{"compound": "PtAg", "system": "(110)-cut slab, t_film ≈ 8 Å, surface ∥ parent {100}_cubic, outermost Ag → Cu", "method": "GGA-PBEsol", "calculated E_gap [eV]": 0.00}
{"compound": "AsTe₂", "space_group": "No. 164", "system": "(101̄0)-oriented surface, d_slab = 14.3 Å", "method": "HISS", "calculated E_gap [eV]": 0.00}